Calculated properties

Q: What does r2SCAN+U give for FeAuO3 [C2/m]?
A: The calculated least direct gap slope with log volume is -1.54 eV, the log moment slope with log volume is 0.04 and the hydrostatic bulk modulus is 110 GPa.

Task: estimate the r2SCAN+rVV10 result for WMo3S8 [No. 187].
Answer: calculated least direct gap slope with log volume -1.22 eV and hydrostatic bulk modulus 40.8 GPa

Q: What does r2SCAN meta-GGA give for barium tantalum oxynitride [No. 99]?
A: The calculated least direct gap slope with log volume is 13.0 eV and the hydrostatic bulk modulus is 104 GPa.

Q: What does r2SCAN meta-GGA give for YCu3Se3 [No. 148]?
A: The calculated least direct gap slope with log volume is -2.70 eV and the hydrostatic bulk modulus is 67.2 GPa.

Task: estimate the r2SCAN meta-GGA result for ZnInAlS4 [I-4].
Answer: calculated least direct gap slope with log volume -2.92 eV and hydrostatic bulk modulus 45.5 GPa

Task: estimate the r2SCAN+U result for CoAs2O4 [No. 84].
Answer: calculated least direct gap slope with log volume 2.93 eV, log moment slope with log volume 0.01 and hydrostatic bulk modulus 65.1 GPa

Task: estimate the r2SCAN+U result for potassium iron(III) sulfate [No. 12].
Answer: calculated least direct gap slope with log volume -1.03 eV, log moment slope with log volume 0.00 and hydrostatic bulk modulus 31.1 GPa

Task: estimate the r2SCAN meta-GGA result for Sr8Co3N8 [C2/m].
Answer: calculated least direct gap slope with log volume 2.80 eV, log moment slope with log volume 1.02 and hydrostatic bulk modulus 58.2 GPa